face-centered cubic elemental rhodium, Ti(Rh)-V(Rh) complex, in the lowest form on its migration path / r2SCAN (remark: a rival form or path lies close; the same calculation in PBEsol missed its lab check) / relaxation volume -3.7 Å³
zirconium trialuminide (#221), Cl(Zr) / r2SCAN / relaxation volume (216-site supercell) 2.7 Å³ / distance from the defect atom to the nearest Al atom 2.84 Å / Bader charge of the Cl defect atom -1.09 e
wurtzite GaN (P63mc), Si on Ga's site, in its lowest form at each charge / r2SCAN (remark: not checked against measurements) / relaxation volume (charge +1, Fermi level at the valence band top) -4.8 Å³ / relaxation volume (charge +1, Fermi level at the conduction band bottom) 0.9 Å³ / slope of the formation energy with tensile biaxial strain in the (001) plane (charge +1, Fermi level at the valence band top) 61 meV/% / slope of the formation energy with tensile strain under uniaxial stress along [100] (charge +1, Fermi level at the valence band top) 21 meV/%
4H-carborundum (#186), V(C), in its lowest form at each charge / HSE06 (remark: not checked against measurements) / relaxation volume (charge +2, Fermi level at the valence band top) -0.3 Å³ / relaxation volume (charge +2, Fermi level at the conduction band bottom) 0.5 Å³ / slope of the formation energy with tensile biaxial strain in the (001) plane (charge +2, Fermi level at the valence band top) -45 meV/% / slope of the formation energy with tensile strain under uniaxial stress along [100] (charge +2, Fermi level at the valence band top) -18 meV/%
2H-aluminium nitride, O(i), in the lowest form on its migration path / HSE06 (remark: not checked against measurements) / relaxation volume (charge 0) 9.3 Å³
indium gallium zinc oxide (#10), F(i), with its cations ordered, in its lowest form at each charge / HSE06 (remark: not checked against measurements) / relaxation volume (charge 0) 10.6 Å³
tantalum(III) nitride (#187), B(i), another low site, B next to 3 N, 1.70 Å from the nearest ideal N site / r2SCAN (remark: rough, from a coarse k-mesh) / relaxation volume 5.7 Å³
hafnium(IV) oxide (#29), Sn(i), in the lowest form on its migration path / PBEsol (remark: a rival form or path lies close; not checked against measurements) / relaxation volume (charge 0) 27.7 Å³
diamond cubic elemental silicon, N(Si)-V(Si) complex, in its lowest form at each charge / HSE06 (remark: the spin is unsure) / relaxation volume (charge -1, Fermi level at the valence band top) -41.3 Å³ / relaxation volume (charge -1, Fermi level at the conduction band bottom) -38.5 Å³ / slope of the formation energy with tensile biaxial strain in the (001) plane (charge -1, Fermi level at the valence band top, minimum over orientations) 224 meV/% / slope of the formation energy with tensile biaxial strain in the (001) plane (charge -1, Fermi level at the valence band top, maximum over orientations) 365 meV/% / slope of the formation energy with tensile strain under uniaxial stress along [110] (charge -1, Fermi level at the valence band top, minimum over orientations) 40 meV/% / slope of the formation energy with tensile strain under uniaxial stress along [110] (charge -1, Fermi level at the valence band top, maximum over orientations) 300 meV/%
low quartz (silicon(IV) oxide), Re(Si), in its lowest form at each charge / r2SCAN (remark: not checked against measurements) / relaxation volume (charge +2, Fermi level at the valence band top) 0.0 Å³ / relaxation volume (charge +2, Fermi level at the conduction band bottom) 29.8 Å³
beta-trisilicon tetranitride, Sc(Si), in its lowest form at each charge / HSE06 (remark: not checked against measurements) / relaxation volume (charge 0) 12.2 Å³
rock-salt magnesium monoxide, B(Mg), in its lowest form at each charge / HSE06 (remark: not checked against measurements) / relaxation volume (charge +1, Fermi level at the valence band top) 3.5 Å³ / relaxation volume (charge +1, Fermi level at the conduction band bottom) 13.8 Å³ / slope of the formation energy with tensile biaxial strain in the (001) plane (charge +1, Fermi level at the valence band top) -49 meV/% / slope of the formation energy with tensile strain under uniaxial stress along [110] (charge +1, Fermi level at the valence band top, minimum over orientations) -45 meV/% / slope of the formation energy with tensile strain under uniaxial stress along [110] (charge +1, Fermi level at the valence band top, maximum over orientations) -2 meV/%